First-principles data

KAl$_8$SnBi$_2$Sb$_7$ (space group #160) was studied in r2SCAN, where its ΔE$_f$ equals -0.2 eV/atom.
Within r2SCAN, the Ba$_8$Bi$_{10}$O$_{27}$(01$\bar{1}$2) surface (space group #148) is found to have a γ$_{surf}$ of 0.3 J/m^2.
Li$_2$Ti$_3$Pd$_2$AgInAl$_2$ (space group #44) was studied in B3LYP, where its ΔE$_f$ equals -0.5 eV/atom.
Measurements on AuSn2 (ε, orthorhombic, Pbca) find a density of 10.07 g/cm³. AuSn$_2$ (space group #164) was studied in r2SCAN+rVV10, where its theoretical density equals 9.93 g/cm3, its energy above the lowest-energy combination of other phases equals 39 meV/atom, its cohesive energy per atom equals 3.65 eV/atom and its density of states at the Fermi level equals 0.39 per eV per atom.
Within Meep, on r2SCAN+rVV10 with the gap of HSE06, Ge$_3$TeSe$_2$ (space group #62) is found to have an extinction ratio of the wire-grid polariser at a wavelength of 365 nm of 53.9 dB and a transmission of the wire grid at 365 nm of 57 %.
Within r2SCAN+rVV10, HfCdAl$_{38}$Sb$_{40}$ (space group #111) (remark: the magnetic order is undecided) is found to have a largest local moment of 0.28 Bohr magnetons, a volume magnetization μ$_{0M}$ of 0.00 T, a magnitude of the spin polarisation P at the Fermi energy of 30 % and a min(E$_{non}$-FM) − E$_{FM}$ of 1.3 meV per magnetic atom.
Within r2SCAN, the Mg$_2$TiO$_3$(10$\bar{1}$0) surface (space group #194) is found to have a vacuum work function of 2.8 eV.
Si$_2$B$_6$As (space group #68) was studied in r2SCAN+rVV10, where its ΔE$_f$ equals -0.1 eV/atom.
Within r2SCAN, the chalcopyrite MgSiP$_2$(103) surface (space group #122) is found to have a γ$_{surf}$ of 1.0 J/m^2.
TlAlTe$_2$ (space group #122) was studied in HSE06+D3, of the electrons alone, at long wavelengths, where its optical anisotropy Δn equals 0.359 and its refractive index equals 2.904.
Within spin-polarised G0W0@r2SCAN, PbBiFeTiO$_6$ (space group #146) (start: r²SCAN) is found to have an energy of the lowest unoccupied d state above the CBM (G0W0 from r2SCAN) of 0.00 eV.
In experiments on Cr2O3 (eskolaite, R-3c), the bulk modulus is 234 GPa (single crystal, 298 K, adiabatic). Within r2SCAN+U, Cr2O3 (space group Immm) is found to have a bulk modulus B$_0$ of 190 GPa.